DFT results

We ran RPBE//rev-vdW-DF2 on Ni(CH2CHCH2)2 on Al-terminated NiAl(100) (remark: the same calculation in rev-vdW-DF2 missed its lab check on binding energies) and found that its ΔG of adsorption at 200 °C and a pressure of 10 Pa, harmonic adsorbate model is -0.72 eV, its ΔG of adsorption at 300 °C and a pressure of 10 Pa, harmonic adsorbate model is -0.42 eV and its ΔG of adsorption at 400 °C and a pressure of 10 Pa, harmonic adsorbate model is -0.13 eV. We ran r2SCAN+rVV10//rev-vdW-DF2 on Al(CH3CH(CH2)CH3)2(hfac) adsorbed on Al/Cu-terminated η2-CuAl(001) (axes b < c < a) (hfac: hexafluoroacetylacetonate) (remark: the same calculation in rev-vdW-DF2 missed its lab check on binding energies) and found that its ΔG of adsorption at 200 °C and a pressure of 10 Pa, harmonic adsorbate model is -1.67 eV, its ΔG of adsorption at 300 °C and a pressure of 10 Pa, harmonic adsorbate model is -1.34 eV and its ΔG of adsorption at 400 °C and a pressure of 10 Pa, harmonic adsorbate model is -1.00 eV.